Calculated properties

Formula  Case  Theory  Remark  ΔE_ads of the pre-reaction complex (negative when bound) [eV]  Energy of reaction ΔE_r (reactants and products both separated) [eV]  ΔE (separated reactants → adsorbed products, before desorption) [eV]  Desorption energy of the gas-phase product [eV]
low-cristobalite SiO2(101) carrying 4.9 NH2 per 100 Å²  reaction N-H* + GaMe3 → N-GaMe2* + CH4 (first ligand exchange), 1.63 nm² supercell  HSE06-D3(BJ)//r²SCAN+rVV10 with a CCSD(T) cluster correction  not checked against measurements; the surface is metastable, as it has a lower form  -1.20  -1.19  -1.42  0.22